| Crystal | System | Functional | Remark | net per-cycle Ru growth at 400 °C [atoms/nm²] |
|---|---|---|---|---|
| thermal ALD of Ru on Ru(0001) from Ru(C2H5)Cp(CO)2, then O2, then NH3 | doses: 10 Pa for 2 s then 100 Pa for 10 s then 100 Pa for 10 s, with 5 s purges | a mean-field microkinetic model on RPBE//rev-vdW-DF2 (worse than guessing on published processes) | this model missed its lab check; the model has no sink for the precursor's carbon, so any that stays limits growth; etching; that may be false, as this functional puts deposition too far uphill; etching may be this functional's error | -0.61 |